DFT results

According to MACE-MPA-0 (machine-learned potential), the neutral germanium vacancy (V_Ge) in cubic germanium monotelluride (32-atom supercell, Ge-rich conditions) has an E_f of 0.20 eV.
According to r²SCAN+rVV10, the neutral germanium vacancy (V_Ge) (site 1 of 2) in ordered Ge0.75Si0.25O2 in C2/m (48-atom supercell, elemental reference states) (remark: doubtful: it includes the strain energy of another functional's geometry) has an E_f of 12.15 eV.
According to LDA, the neutral tin vacancy (V_Sn) (site 5 of 9) in ordered Sn0.9Si0.1 in Cm (30-atom supercell, Sn-rich conditions) (remark: doubtful: it includes the strain energy of another functional's geometry) has an E_f of 1.93 eV.
At the r²SCAN+D3(BJ) level, the neutral scandium vacancy (V_Sc) (site 2 of 2) in AlGaO6Sc2 in R3 (40-atom supercell, elemental reference states) shows an E_f of 13.64 eV.
At the PBE level, the neutral aluminum vacancy (V_Al) (site 2 of 5) in Al5GaN6 in Cm (36-atom supercell, elemental reference states) shows an E_f of 9.07 eV.
At the MACE-MPA-0 (machine-learned potential) level, neutral antisite sulfur on the tellurium sublattice (S_Te) in Mg4SSe2Te in Cm (32-atom supercell, elemental reference states) shows an E_f of -0.96 eV.
According to PBE, the neutral titanium vacancy (V_Ti) (site 3 of 3) in IrSi4Ti3 in Pmc2_1 (32-atom supercell, elemental reference states) has an E_f of 2.03 eV.
At the PET-OMat-S (machine-learned potential) level, a neutral Zn vacancy (site 4 of 5) in MgZn5O6 in Cm (24-atom cell, from the pure elements) shows an E_f of 5.47 eV.
According to MACE-MPA-0 (machine-learned potential), a neutral Mg-on-Sn antisite in LiMgPtSn in F-43m (32-atom cell, from the pure elements) has an E_f of 0.05 eV.
At the PBEsol level, neutral antisite arsenic on the phosphorus sublattice (As_P) in AlAs2Ga2P in I-4m2 (30-atom supercell, elemental reference states) shows an E_f of 0.14 eV.
At the PBE level, a neutral Sc vacancy (site 1 of 4) in Sc3InN4 in C2/m (32-atom cell, from the pure elements) shows an E_f of 8.74 eV.
According to AM05, neutral antisite indium on the calcium sublattice (In_Ca) in As2CaIn2 in P6_3/mmc (30-atom supercell, elemental reference states) (remark: doubtful: it includes the strain energy of another functional's geometry) has an E_f of 2.76 eV.
According to PBE, the neutral titanium vacancy (V_Ti) in rock-salt titanium monocarbide (32-atom supercell, Ti-rich conditions) (remark: doubtful: it includes the strain energy of another functional's geometry) has an E_f of 8.68 eV.
According to r²SCAN+D3(BJ), a neutral P interstitial in GaP in R-3m (28-atom cell, Ga-rich) (remark: doubtful: it includes the strain energy of another functional's geometry) has an E_f of 3.83 eV.
At the PBE+D3(BJ) level, neutral carbon in an interstitial position (C_i) in beta-tin silicon in I4_1/amd (32-atom supercell, elemental reference states) (remark: doubtful: it includes the strain energy of another functional's geometry) shows an E_f of 2.02 eV.
In the lab, Pd (fcc, Fm-3m) shows a vacancy formation energy of 1.85 eV. According to PET-OMAD-S (machine-learned potential), a neutral Pd vacancy in Pd in I4/mmm (under +1% of biaxial strain in the (001) plane, 27-atom cell, from the pure elements) has an E_f of 1.49 eV.
At the MACE-MPA-0 (machine-learned potential) level, the neutral aluminum vacancy (V_Al) in AlNbRu2 in P4/mmm (32-atom supercell, elemental reference states) shows an E_f of 3.39 eV.
According to revPBE, neutral antisite aluminum on the arsenic sublattice (Al_As) (site 1 of 2) in Al4As2InP3 in Cm (30-atom supercell, elemental reference states) (remark: doubtful: it includes the strain energy of another functional's geometry) has an E_f of 3.74 eV.
According to PBEsol, neutral antisite lead on the selenium sublattice (Pb_Se) (site 2 of 3) in ordered PbSe0.5Te0.5 in P1 (24-atom supercell, elemental reference states) (remark: doubtful) has an E_f of 2.56 eV.
According to MACE-MPA-0 (machine-learned potential), a neutral Al vacancy (6-fold site) in InGaAl2O6 in Cm (30-atom cell, from the pure elements) has an E_f of 11.88 eV.
At the PBE level, a neutral Pt vacancy (next to 8 Al, 5 Pt and 1 Ru) in Ru2Pt2NiAl5 in P4mm (40-atom cell, from the pure elements) shows an E_f of 1.71 eV.
According to PET-OMAD-S (machine-learned potential), the neutral germanium vacancy (V_Ge) in full-Heusler GeLiPd2 (32-atom supercell, elemental reference states) has an E_f of 2.25 eV.
At the PBE+D3(BJ) level, the neutral antimony vacancy (V_Sb) (site 3 of 3) in BiSb3SeTe5 in Cm (30-atom supercell, elemental reference states) shows an E_f of 1.96 eV.
At the SevenNet-l3i5 (machine-learned potential) level, the neutral germanium vacancy (V_Ge) in GeN4Si2 in Cc (28-atom supercell, elemental reference states) shows an E_f of 7.81 eV.
At the PBEsol level, a neutral Ga vacancy (site 5 of 6) in Ga2PAs in P3m1 (36-atom cell, from the pure elements) shows an E_f of 4.16 eV.
At the rev-vdW-DF2 level, the neutral tungsten vacancy (V_W) (site 1 of 2) in ordered W0.75Mo0.25Si2 in P2/m (24-atom supercell, elemental reference states) (remark: doubtful: it includes the strain energy of another functional's geometry) shows an E_f of 2.94 eV.
At the PET-OMAD-S (machine-learned potential) level, neutral antisite yttrium on the gallium sublattice (Y_Ga) in GaN3ScY in P3m1 (24-atom supercell, elemental reference states) shows an E_f of -2.45 eV.
According to vdW-DF-cx, neutral hydrogen in an interstitial position (H_i) in ordered Si0.5Ge2.5N4 in Pm (28-atom supercell, elemental reference states) (remark: doubtful: it includes the strain energy of another functional's geometry) has an E_f of 2.16 eV.
At the PBEsol level, neutral hydrogen in an interstitial position (H_i) in 1T-niobium disulphide (Nb-rich chemical potentials, 27 atoms per supercell, biaxial ε∥ = +1% in (0001)) (remark: doubtful: it includes the strain energy of another functional's geometry) shows an E_f of -0.09 eV.
According to LDA, the neutral carbon vacancy (V_C) (next to 2 Nb and 3 Ta) in ordered Ta0.5Nb0.5C in P-6m2 (32-atom supercell, elemental reference states) (remark: doubtful: it includes the strain energy of another functional's geometry) has an E_f of 1.99 eV.
At the LDA level, the neutral carbon vacancy (V_C) (site 1 of 3) in C6MoSi2Ti3 in C2 (36-atom supercell, elemental reference states) (remark: doubtful: it includes the strain energy of another functional's geometry) shows an E_f of 1.30 eV.
According to r2SCAN, a neutral Al vacancy in YAlO3 in R32 (40-atom cell, from the pure elements) has an E_f of 9.92 eV.